Task: estimate the Kwant, on bands from HSE06 with spin-orbit coupling result for Mg<sub>2</sub>SeS [No. 115].
Answer: tunnelling current at a reverse bias of 0.3 V -4.05 log₁₀ of A/cm²

Task: estimate the Kwant, on bands from HSE06 with spin-orbit coupling result for Cs<sub>2</sub>PbO<sub>2</sub> [No. 2].
Answer: tunnelling current at a reverse bias of 0.3 V -3.8 log₁₀ of A/cm²

Q: What does Kwant, on bands from HSE06 with spin-orbit coupling give for potassium plumbite (K<sub>2</sub>PbO<sub>2</sub>) [No. 2]?
A: The tunnelling current at a reverse bias of 0.3 V is -4 log₁₀ of A/cm².

Q: What does Kwant, on bands from HSE06 with spin-orbit coupling give for Mg<sub>2</sub>ZnS<sub>3</sub> [No. 9]?
A: The tunnelling current at a reverse bias of 0.3 V is -4.75 log₁₀ of A/cm².

Task: estimate the Kwant, on bands from HSE06 with spin-orbit coupling result for AlSiP [No. 156] (donors: 5, acceptors: 5, bias: 0.3) (remark: or less, for an indirect gap, without phonons).
Answer: tunnelling current at a reverse bias of 0.3 V -6 log₁₀ of A/cm² and peak forward tunnelling current -6 log₁₀ of A/cm²

Task: estimate the Kwant, on bands from HSE06 with spin-orbit coupling result for InGeCl<sub>3</sub> [No. 161] (remark: or less).
Answer: tunnelling current at a reverse bias of 0.3 V -6 log₁₀ of A/cm²

Q: What does Kwant, on bands from HSE06's form (at 20% exact exchange) with spin-orbit coupling give for Rb<sub>5</sub>CuO<sub>2</sub>S [No. 123] (plane: (1 0 0), donors: 10, acceptors: 10, bias: 0.3, share: 20)?
A: The tunnelling current at a reverse bias of 0.3 V is -2.1 log₁₀ of A/cm².

Q: What does Kwant, on bands from HSE06 with spin-orbit coupling give for Mg<sub>2</sub>SnSiN<sub>4</sub> [No. 82] (remark: for an indirect gap, without phonons)?
A: The tunnelling current at a reverse bias of 0.3 V is -4.4 log₁₀ of A/cm².

Task: estimate the Kwant, on bands from HSE06 with spin-orbit coupling result for Ca<sub>2</sub>VN<sub>3</sub> [No. 15] (remark: or less).
Answer: tunnelling current at a reverse bias of 0.3 V -6 log₁₀ of A/cm²